When the etch step (*Si)Si(OH)3 + H2O2(g) → *Si(OH) + Si(OH)4(g) (H2O2 breaking the last Si-Si back bond; once the site has reacted with 2 H2O) on H/Si(110) at a coverage of one H on every top-layer Si atom (1.25 nm² surface cell) is calculated with transition-state theory on HSE06-D3(BJ)//r²SCAN+rVV10 with a CCSD(T) cluster correction (remark: r2SCAN+rVV10 missed its lab check on barriers; a lower path may exist), the log10 of the rate of crossing the barrier in s⁻¹ (from the gas at 1 Torr, per free site, 25 °C) is -13.2, the log10 of the rate of crossing the barrier in s⁻¹ (from the gas at 1 Torr, per free site, 250 °C) is -7.2, the log10 of the rate of crossing the barrier in s⁻¹ (from the gas at 1 Torr, per free site, 600 °C) is -3.8, the log10 of the rate constant of crossing the barrier in s⁻¹ (from the adsorbed state, 25 °C) is -9.6, the log10 of the rate constant of crossing the barrier in s⁻¹ (from the adsorbed state, 250 °C) is -0.6 and the log10 of the rate constant of crossing the barrier in s⁻¹ (from the adsorbed state, 600 °C) is 4.3.

When the reaction GaCl(g) + H* → GaHCl* (insertion in a surface bond) at a surface N atom on H-covered AlN(000-1) (H on three top atoms in four, 1.00 nm² cell) is calculated with transition-state theory on RPBE//r²SCAN+rVV10 (remark: not checked against measurements), the log10 of the rate of crossing the barrier in s⁻¹ (from the gas at 1 Torr, per free site, 1100 °C) is -1.2, the log10 of the rate of crossing the barrier in s⁻¹ (from the gas at 1 Torr, per free site, 1350 °C) is -0.5, the log10 of the rate of crossing the barrier in s⁻¹ (from the gas at 1 Torr, per free site, 1600 °C) is 0.0, the log10 of the rate constant of crossing the barrier in s⁻¹ (from the adsorbed state, 1100 °C) is 7.0, the log10 of the rate constant of crossing the barrier in s⁻¹ (from the adsorbed state, 1350 °C) is 8.0 and the log10 of the rate constant of crossing the barrier in s⁻¹ (from the adsorbed state, 1600 °C) is 8.6.

When the etch step (*O)2SiF2 + Cl2(g) → (*O)SiClF2 + *OCl (Cl2 breaking the Si-O back bond; once the site has reacted with 1 HF) on α-cristobalite SiO2(101) with 4.9 F per nm² (1.63 nm² cell) is calculated with transition-state theory on r²SCAN+rVV10 (remark: this method missed its lab check on barriers; a higher saddle may lie on the way; a lower path may exist), the log10 of the rate of crossing the barrier in s⁻¹ (from the gas at 1 Torr, per free site, 25 °C) is -39.4, the log10 of the rate of crossing the barrier in s⁻¹ (from the gas at 1 Torr, per free site, 250 °C) is -21.6, the log10 of the rate of crossing the barrier in s⁻¹ (from the gas at 1 Torr, per free site, 600 °C) is -12.0, the log10 of the rate constant of crossing the barrier in s⁻¹ (from the adsorbed state, 25 °C) is -34.1, the log10 of the rate constant of crossing the barrier in s⁻¹ (from the adsorbed state, 250 °C) is -14.7 and the log10 of the rate constant of crossing the barrier in s⁻¹ (from the adsorbed state, 600 °C) is -4.4.

We ran transition-state theory on rev-vdW-DF2//r²SCAN+rVV10 on the reaction O-H* + Si2Cl6 → O-Si(SiCl3)Cl2* + HCl (first ligand exchange; SiCl3 = trichlorosilyl) on chlorinated α-Al₂O₃(0001) carrying 5.1 terminal Cl and 5.1 μ-OH groups per nm² (1.37 nm² supercell) (remark: r2SCAN+rVV10 missed its lab check on barriers) and found that its log10 of the rate of crossing the barrier in s⁻¹ (from the gas at 1 Torr, per free site, 100 °C) is -34.6, its log10 of the rate of crossing the barrier in s⁻¹ (from the gas at 1 Torr, per free site, 200 °C) is -27.4, its log10 of the rate of crossing the barrier in s⁻¹ (from the gas at 1 Torr, per free site, 300 °C) is -22.7, its log10 of the rate of crossing the barrier in s⁻¹ (from the gas at 1 Torr, per free site, 400 °C) is -19.4, its log10 of the rate constant of crossing the barrier in s⁻¹ (from the adsorbed state, 100 °C) is -25.3 and its log10 of the rate constant of crossing the barrier in s⁻¹ (from the adsorbed state, 200 °C) is -17.5.